First-principles data

| Crystal | Space group | System | Theory | Result |
|---|---|---|---|---|
| Be3HgTe4 | P-43m | -3% biaxial strain parallel to (110) | B3PW91 | calculated smallest direct gap 1.912 eV |
| InNbF6 | Fm-3m | - | r2SCAN meta-GGA | calculated smallest direct gap 2.966 eV |
| ZnGaAsS | R3m | - | WC | calculated smallest direct gap 0.841 eV |
| Ga2AlAs3 | I-4m2 | - | BEEF-vdW | calculated smallest direct gap 0.577 eV |
| RhPS | P213 | in the RhPSe lattice | DFT-LDA | calculated smallest direct gap 1.595 eV |
| MgBi2Te4 | R-3m | shear strain of +2.4% between the [0001] and [1-100] directions | HSE06+D3(BJ) | calculated smallest direct gap 0.969 eV; energy relative to the unstrained cell 1.924 meV/atom; shear stress 0.863 GPa |
| LiCa4Ga3N6 | Im-3m | - | SCAN+rVV10 | calculated smallest direct gap 1.629 eV |
| ScGaAlN3 | Imm2 | - | r2SCAN meta-GGA | calculated smallest direct gap 2.502 eV |